When HgCd2LaSi in I4mm, #107 is calculated with hybrid DFT (HSE06) (remark: without LO-TO splitting), the highest-frequency Γ mode without LO–TO splitting is 305 cm^-1.
We ran DFT (r2SCAN) on Be2Zn2TeSe3 in Pm (-1% biaxial strain in the (100) plane) (remark: without LO-TO splitting) and found that its highest-frequency Γ mode without LO–TO splitting is 504 cm^-1.
When NiWTi2 in Fm-3m, #225 (under uniaxial strain of +0.5% in the [001] direction) is calculated with EAM (force field) (remark: without LO-TO splitting), the highest-frequency Γ mode without LO–TO splitting is 248 cm^-1.
We ran DFT (PBEsol) on Zn4HgSSe4 in R3m, #160 (+1% biaxial strain in (10-10), no Poisson relaxation) (remark: without LO-TO splitting) and found that its highest-frequency Γ mode without LO–TO splitting is 305 cm^-1.
We ran DFT (r2SCAN) on Zn3Cd3S2Se4 in P3m1, #156 (under uniaxial strain of +1.6% in the [1-100] direction) (remark: without LO-TO splitting) and found that its highest-frequency Γ mode without LO–TO splitting is 320 cm^-1.
We ran hybrid DFT (HSE06) on ZnCoRhTa in I-4m2, #119 (at 10 gigapascals) (remark: without LO-TO splitting) and found that its highest-frequency Γ mode without LO–TO splitting is 253 cm^-1.
When Hg2Cd2SSeTe2 in Cmm2, #35 is calculated with Stillinger-Weber (force field) (remark: without LO-TO splitting), the highest-frequency Γ mode without LO–TO splitting is 331 cm^-1.
We ran MACE-MPA-0 (machine-learned potential) on PtGe (platinum monogermanide) in P213, #198 (remark: without LO-TO splitting) and found that its highest-frequency Γ mode without LO–TO splitting is 159 cm^-1.